| Crystal | System | Theory | Remark | Result |
|---|---|---|---|---|
| Mn at the (11-21)[1-100] symmetric tilt boundary in hexagonal close-packed Ru | substituting for Ru, 2.39 solute atoms per nm² | r²SCAN | - | minimum Mn-Ru internuclear distance 2.53 Å; net Bader charge of the Mn solute atom 0.72 e; expansion normal to the boundary relative to the clean boundary -0.02 Å; moment on the Mn solute atom 3.24 Bohr magnetons |
| Mn substituting for Al at the Σ3 (111)[1-10] symmetric tilt grain boundary in CsCl-type RuAl | 6.49 solute atoms per nm² | r²SCAN | the solute's site lies off the boundary plane | minimum Mn-Ru internuclear distance 2.55 Å; minimum Mn-Al internuclear distance 3.05 Å; net Bader charge of the Mn solute atom 0.72 e; expansion normal to the boundary relative to the clean boundary -0.03 Å; moment on the Mn solute atom 3.24 Bohr magnetons |